Simulation summary

r2SCAN+rVV10 predicts that Rb₂B₂P₂S₉ [Pmn2₁, orthorhombic] has an electron density of states mass of 1.3 m_e, an effective density of conduction states at 300 K of 3.8e+19 per cm³, a distance to the next conduction band of 0.12 eV, a hole mass of 1.1 m_e, a hole density of states mass of 5.6 m_e and an effective density of valence states at 300 K of 3.4e+20 per cm³.
r2SCAN+rVV10 predicts that (C₂H₆OS)(CHBr₃) [Cc, monoclinic] has an electron density of states mass of 5.2 m_e, an effective density of conduction states at 300 K of 3e+20 per cm³, a distance to the next conduction band of 0.04 eV, a hole mass of 6.8 m_e, a hole density of states mass of 6.6 m_e and an effective density of valence states at 300 K of 4.2e+20 per cm³.
r2SCAN meta-GGA gives Cs₂BaP₂O₆ [R3̄m, rhombohedral] an electron density of states mass of 0.57 m_e, an effective density of conduction states at 300 K of 1.1e+19 per cm³, a distance to the next conduction band of 0.52 eV, a hole mass of 2.1 m_e, a hole density of states mass of 3.3 m_e and an effective density of valence states at 300 K of 1.5e+20 per cm³.
r2SCAN+rVV10 gives Li2AgI3 [Cc] an electron density of states mass of 0.34 m_e, an effective density of conduction states at 300 K of 4.9e+18 per cm³, a distance to the next conduction band of 0.97 eV, a hole mass of 1.6 m_e, a hole density of states mass of 2.9 m_e and an effective density of valence states at 300 K of 1.3e+20 per cm³.
r2SCAN+U+rVV10 gives Na2CrBr4 [C2/m] an electron density of states mass of 4.6 m_e, an effective density of conduction states at 300 K of 2.5e+20 per cm³, a distance to the next conduction band of its spin of 2.11 eV, a hole mass of 7.3 m_e, a hole density of states mass of 6.3 m_e and an effective density of valence states at 300 K of 4e+20 per cm³.
r2SCAN+U+rVV10 gives the cesium thallium manganese bromide CsTl₂MnBr₅ [I4/mcm, tetragonal] an electron density of states mass of 0.93 m_e, an effective density of conduction states at 300 K of 2.3e+19 per cm³, a distance to the next conduction band of its spin of 0.25 eV, a hole mass of 1.6 m_e, a hole density of states mass of 8.7 m_e and an effective density of valence states at 300 K of 6.4e+20 per cm³.
r2SCAN meta-GGA gives zircon-type scandium vanadate an electron density of states mass of 1.1 m_e, an effective density of conduction states at 300 K of 3.1e+19 per cm³, a distance to the next conduction band of 0.74 eV, a hole mass of 3.6 m_e, a hole density of states mass of 4.2 m_e and an effective density of valence states at 300 K of 2.2e+20 per cm³.
r2SCAN+U gives the titanium niobium oxide Ti₃NbO₈ [C2/m, monoclinic] an electron density of states mass of 2.3 m_e, an effective density of conduction states at 300 K of 8.6e+19 per cm³, a distance to the next conduction band of its spin of 0.00 eV, a hole mass of 10 m_e, a hole density of states mass of 12 m_e and an effective density of valence states at 300 K of 1e+21 per cm³.
r2SCAN+rVV10 gives NaCu2VSe4 [P-42m] an electron density of states mass of 4.1 m_e, an effective density of conduction states at 300 K of 2.1e+20 per cm³, a distance to the next conduction band of 0.15 eV, a hole mass of 0.70 m_e, a hole density of states mass of 1.9 m_e and an effective density of valence states at 300 K of 6.4e+19 per cm³.
r2SCAN meta-GGA predicts that Ca3UP4 [P2/c] has an electron density of states mass of 7.0 m_e, an effective density of conduction states at 300 K of 4.7e+20 per cm³, a distance to the next conduction band of 0.04 eV, a hole mass of 3.8 m_e, a hole density of states mass of 7.8 m_e and an effective density of valence states at 300 K of 5.4e+20 per cm³.
r2SCAN+U+rVV10 gives SrMnCl4 [I41/amd] an electron density of states mass of 1.2 m_e, an effective density of conduction states at 300 K of 3.3e+19 per cm³, a distance to the next conduction band of its spin of 0.13 eV, a hole mass of 5.1 m_e, a hole density of states mass of 11 m_e and an effective density of valence states at 300 K of 8.9e+20 per cm³.
r2SCAN meta-GGA predicts that CsLiCdP2O7 [Pmc21] has an electron density of states mass of 0.57 m_e, an effective density of conduction states at 300 K of 1.1e+19 per cm³, a distance to the next conduction band of 0.64 eV, a hole mass of 12 m_e, a hole density of states mass of 8.0 m_e and an effective density of valence states at 300 K of 5.7e+20 per cm³.
r2SCAN+rVV10 gives the cesium vanadium sulfide Cs₃VS₄ [Pnma, orthorhombic] an electron density of states mass of 2.7 m_e, an effective density of conduction states at 300 K of 1.1e+20 per cm³, a distance to the next conduction band of 0.02 eV, a hole mass of 13 m_e, a hole density of states mass of 14 m_e and an effective density of valence states at 300 K of 1.3e+21 per cm³.
r2SCAN+rVV10 predicts that CsCeGeSe₄ [P2₁, monoclinic] has an electron density of states mass of 4.2 m_e, an effective density of conduction states at 300 K of 2.2e+20 per cm³, a distance to the next conduction band of its spin of 0.00 eV, a distance to the conduction bottom of the other spin of 0.17 eV, a hole density of states mass of 13 m_e and an effective density of valence states at 300 K of 1.2e+21 per cm³.
r2SCAN meta-GGA predicts that the yttrium protactinium molybdenum oxide Y₂PaMoO₈ [Cmmm, orthorhombic] has an electron density of states mass of 12 m_e, an effective density of conduction states at 300 K of 1e+21 per cm³, a distance to the next conduction band of its spin of 0.00 eV, a hole mass of 3.9 m_e, a hole density of states mass of 7.5 m_e and an effective density of valence states at 300 K of 5.1e+20 per cm³.
r2SCAN meta-GGA predicts that the potassium lithium barium fluoride KLiBaF₄ [Cmcm, orthorhombic] has an electron density of states mass of 0.59 m_e, an effective density of conduction states at 300 K of 1.1e+19 per cm³, a distance to the next conduction band of 0.50 eV, a hole mass of 3.9 m_e, a hole density of states mass of 6.6 m_e and an effective density of valence states at 300 K of 4.3e+20 per cm³.